compound & system & method & remark & result \\
\hline
OH-terminated amorphous Al$_2$O$_3$ (7.2 OH nm⁻²) & reaction OH* + phenol → OPh* + H2O, 1.11 nm² cell & rev-vdW-DF2//r2SCAN+rVV10 & r2SCAN+rVV10 missed its lab check on barriers; one patch of a glass that a learned potential made; the slab has a lower form & apparent barrier (transition state vs. separated reactants) -0.36 eV \\
amorphous HfO2 with 6.7 OH per nm² & reaction MoCl5 → MoCl4* + Cl* at a full inhibitor layer of 3-hexyne (bound by hexyne + H* → C6H11*; 2.5 per nm²), 1.19 nm² cell & rev-vdW-DF2//r2SCAN+rVV10 & not checked against measurements; an unconfirmed saddle; includes a rearrangement of the surface; one patch of a glass that a learned potential made & apparent barrier (transition state vs. separated reactants) 0.28 eV; transition-state energy difference between the inhibited and uninhibited surfaces (inhibited − uninhibited, each at its best site) 2.44 eV \\